{"compound": "Ti2V3H", "space_group": "I-4m2", "method": "DFT (r2SCAN)", "ρ [g/cm3]": 5.26, "decomposition energy (negative if stable) [meV per atom]": 55, "cohesive energy of the solid [eV per atom]": 4.38, "N(EF) [per eV per atom]": 1.01}
{"compound": "CuCoInO4", "space_group": "Imma", "method": "r²SCAN+U", "magnetic moment per atom [μ_B/atom]": 0.00}
{"compound": "CdI2Cl3", "space_group": "P-1", "method": "r²SCAN+rVV10", "ρ [g/cm3]": 4.08, "decomposition energy (negative if stable) [meV per atom]": 72, "cohesive energy of the solid [eV per atom]": 2.09}
{"compound": "CsFeSiO4", "space_group": "P6_3", "method": "hybrid DFT (HSE06)", "theoretical band gap Eg [eV]": 4.59}
{"compound": "NbVSiO5", "space_group": "C2/c", "method": "a test of r²SCAN+U's magnetic order (no splitting calculated)", "remark": "not an altermagnet", "mean AM spin splitting at the HSE06 level [eV]": 0.000}
{"compound": "cubic LaCuO3", "system": "(221) slab", "method": "DFT (r2SCAN)", "surface energy per unit area [J/m2]": 1.46}
{"compound": "Sc2Mn3Fe", "space_group": "Cmcm", "method": "DFT (r2SCAN)", "remark": "the magnetic order is undecided", "maximum on-site magnetic moment [μ_B]": 3.37, "Js [T]": 0.42, "spin polarization ratio at the Fermi energy (absolute value) [%]": 1, "magnetic energy difference ΔE = E_other − EFM (lowest-energy other order) [meV per magnetic atom]": -130}
{"compound": "InTiWN2", "space_group": "P4/nmm", "method": "DFT (r2SCAN)", "theoretical band gap Eg [eV]": 0.00}
{"compound": "Y2MoO5(O2)", "space_group": "P2_1", "method": "r²SCAN+rVV10", "mean atomic volume [Å^3/atom]": 12.7}
{"compound": "YZr2NbFe8", "space_group": "P-4m2", "method": "r²SCAN+rVV10", "maximum on-site magnetic moment [μ_B]": 2.51, "Js [T]": 0.95, "spin polarization ratio at the Fermi energy (absolute value) [%]": 18}
{"compound": "Al(NO3)2F", "space_group": "P2_1/c", "method": "r²SCAN+rVV10", "magnetic moment per atom [μ_B/atom]": 0.00}
{"compound": "Sc5MgSi", "space_group": "C2/m", "method": "DFT (r2SCAN)", "ρ [g/cm3]": 2.88, "cohesive energy of the solid [eV per atom]": 4.06, "N(EF) [per eV per atom]": 0.76}